Computed values

| compound | system | functional | remark | NQCC C_Q for Ga-71 [MHz] |
|---|---|---|---|---|
| a-InGaZnO4 | Ga atom (bonded to 5 O at 1.83 to 2.06 Å), defect-free, quenched sample 3 | r2SCAN with semicore states | such values missed their lab check; a learned potential made the glass | -23.3 |